{"formula": "gaseous CrOF2", "case": "name: difluorooxochromium", "xc": "r2SCAN-D4//ωB97X-D3(BJ)", "remark": "not checked against measurements; the double hybrid and the other functionals disagree", "vertical detachment energy of the anion [eV]": 2.44}
{"formula": "gaseous SiF4", "case": "name: silicon tetrafluoride", "xc": "PBE0-D3(BJ)//ωB97X-D3(BJ)", "remark": "not checked against measurements; the ion is at best metastable", "vertical detachment energy of the anion [eV]": 2.36}
{"formula": "gaseous HfF4(PMe3)", "case": "name: tetrafluoro(trimethylphosphine)hafnium", "xc": "PBE0-D3(BJ)//ωB97X-D3(BJ)", "remark": "not checked against measurements; the ion is at best metastable", "vertical detachment energy of the anion [eV]": 0.84}
{"formula": "gaseous Rh(NH2)", "case": "name: amidorhodium", "xc": "B2GP-PLYP-D3(BJ)//ωB97X-D3(BJ)", "remark": "not checked against measurements; an electronic state is unsure; not a one-electron transition, so may not be a spectrum's first strong band", "vertical detachment energy of the anion [eV]": 0.81}
{"formula": "gaseous ZrBr", "case": "name: zirconium monobromide", "xc": "CCSD(T)//ωB97X-D3(BJ)", "remark": "not checked against measurements", "vertical detachment energy of the anion [eV]": 1.38}
{"formula": "gaseous Rh(dmae)", "case": "name: (2-dimethylaminoethoxo)rhodium", "xc": "ωB97M-V//ωB97X-D3(BJ)", "remark": "not checked against measurements; a ground state's spin is unsure", "vertical detachment energy of the anion [eV]": 0.45}
{"formula": "gaseous SiH2=NH", "case": "name: silanimine", "xc": "PBE0-D3(BJ)//ωB97X-D3(BJ)", "remark": "not checked against measurements", "vertical detachment energy of the anion [eV]": 1.23}
{"formula": "gaseous CF3CHO", "case": "name: trifluoroacetaldehyde", "xc": "B2GP-PLYP-D3(BJ)//ωB97X-D3(BJ)", "remark": "not checked against measurements", "vertical detachment energy of the anion [eV]": 1.05}
{"formula": "gaseous MoCl(CO)2", "case": "name: dicarbonylchloromolybdenum", "xc": "ωB97M-V//ωB97X-D3(BJ)", "remark": "not checked against measurements", "vertical detachment energy of the anion [eV]": 2.74}